one Al atom adsorbed on the Cu(100) slab with an applied equibiaxial tensile strain of 3% was studied in transition-state theory on RPBE with r2SCAN+rVV10's prefactor (remark: not checked against measurements; the prefactor is assumed, and may be tenfold off), where its rate per path of exchange with a surface atom (25 °C) equals 1.1e+08 s⁻¹, its rate per path of exchange with a surface atom (100 °C) equals 9.9e+08 s⁻¹, its rate per path of exchange with a surface atom (250 °C) equals 1.2e+10 s⁻¹ and its rate per path of exchange with a surface atom (400 °C) equals 5e+10 s⁻¹.
An O atom (bonded to 3 In at 2.06 to 2.08 Å) in amorphous indium gallium oxide with an atomic In:Ga ratio of 2:1 (no defects, quench #7) was studied in r²SCAN (remark: such values missed their lab check; a learned potential made the glass), where its quadrupole coupling C_Q of ¹⁷O equals 5.70 MHz and its field-gradient asymmetry η equals 0.27.
Within r²SCAN, GaP (F-43m) with a substitutional tin concentration of 1.5×10²¹ cm⁻³ (6.25% of the gallium sublattice) (periodically repeated neutral dopants, lattice constants fixed at the undoped r2SCAN values, no SOC) (remark: not checked against measurements) is found to have a band velocity relative to the undoped band's (corrected for the array's band folding, at the Fermi surface) of 0.99, a spectral weight kept by the unfolded band (at the Fermi surface) of 89 %, a share of the band on Sn (at the Fermi surface) of 12 % and a share of the band on the replaced atom before doping (at the Fermi surface) of 3.8 %.
CH$_{3}$NH(ads) → CH$_{3}$(ads) + NH(ads) on NiAl(100) with Al termination was studied in r2SCAN+rVV10//rev-vdW-DF2 (remark: not checked against measurements), where its reaction energy (each species adsorbed separately) equals -0.35 eV.
Within HSE, Cu on Ga's site in zinc-blende GaP (F-43m) (charge -1, spin 1/2, about C1 symmetry, nucleus: P with 4 Ga at 2.36 to 2.38 Å, 5.89 Å from the atom with the most spin, mean of 2 alike) is found to have a net spin on the atom (in its Voronoi cell) of 0.025 electrons, a net s spin on the atom (in its PAW sphere) of 0.001 electrons and a net p spin on the atom (in its PAW sphere) of 0.015 electrons.
An N atom (bonded to 3 C and Al) of intact adsorbed AlH3(NMe3) on uncovered (111) face of rhodium (coverage = 1.01/nm2) was studied in r2SCAN on r2SCAN+rVV10 geometries (remark: partly dissociated, with a bond stretched by over 18%), where its Bader charge of N (ground state) equals -1.30 e.
Hf(OtBu)4 adsorbed on Si0.5Ge0.5(100)-(2×1), with one H on each dimer atom (0.41 intact molecules per nm²) was studied in r2SCAN+rVV10 (remark: one random arrangement of the alloy), where its net Bader charge on the adsorbate equals -0.03 e and its vacuum level shift on adsorption equals -0.37 eV.
Within LAK with a full core hole on r2SCAN geometries, an O atom (neighbours Ga at 1.86 Å (which has 4 O), Zn at 2.02 Å (3 O), Zn at 2.03 Å (5 O), Zn at 2.15 Å (4 O); 2.67 Å from the defect) at an O vacancy (charge 0; the missing O was bonded to 1 Ga and 3 Zn; nearest metals Zn at 1.5 Å, Ga at 1.7 Å, Zn at 2.2 Å, Zn at 2.2 Å and Zn at 3.3 Å) in amorphous gallium zinc oxide with an atomic Ga:Zn ratio of 1:2 (remark: such values missed their lab check; a learned potential made the glass) is found to have a shift of the onset of the O K-edge absorption (relative to the same atom without the defect) of -0.66 eV and a shift of the centroid of the O K-edge absorption (relative to the same atom without the defect) of -0.10 eV.
inward hopping of B at the Mo (100) facet (1.3 B/nm², most stable site at depth ≤ 2.15 Å → most stable site at 2.15–4.3 Å depth) was studied in r2SCAN+rVV10 on rescaled rev-vdW-DF2 geometries (remark: not checked against measurements; a host atom moved far off its site; metastable, as a structure with a displaced host atom lies lower; not the effective barrier, as the route passes a lower minimum that would trap the atom), where its energy of the saddle point relative to the starting site (without zero-point energy) equals 2.61 eV.
Nb randomly substituted for Sc in Al$_{3}$Sc (Pm$\bar{3}$m) (5.8 defects per 100 lattice sites, i.e. 23% of the Sc sublattice) was studied in GGA-PBEsol, where its density equals 3.43 g/cm³ and its volume change from the perfect crystal with as many sites (uncertain by 0.5 points or more) equals -2.2 %.
Within optB88-vdW on rev-vdW-DF2 geometries, an ordered monolayer of the phosphonic acid C11H25O4P (R-PO(OH)2 → RPO3H* + ½ H2, R = 11-hydroxyundecyl) on bare Ta(110) (remark: this kind of calculation missed its lab check) is found to have a packing density with the lowest energy per molecule (out of 3.72, 4.35 and 5.21) of 4.35 molecules/nm².
An O atom (neighbours Ga at 1.93 Å (which has 4 O), In at 2.22 Å (6 O), Zn at 2.22 Å (4 O), In at 2.34 Å (6 O); 3.91 Å from the defect) at an O vacancy (charge +2; the missing O was bonded to 1 In and 2 Ga; nearest metals In at 1.9 Å, Ga at 2.5 Å, Ga at 2.6 Å, Ga at 3.0 Å and Ga at 3.3 Å) in non-crystalline In–Ga–Zn oxide with [In]:[Ga]:[Zn] = 2:3:1 (spectrum broadened by 1 eV, photon energies calibrated using the experimental ZnO peak) was studied in r2SCAN with a full core hole (remark: not checked against measurements; a learned potential made the glass), where its peak cross-section of the O K-edge absorption (the only peak) equals 1.27 Mb.